Computed values

Formula  Space group  Functional  Theoretical band gap [eV]  expt.
Ir1 Si1 Y1  Pnma, orthorhombic  DFT-r2SCAN  0.0  band gap 0 eV (a metal, no gap)
Ba3SrI8  I4/mmm  DFT-HSE06  4.2  -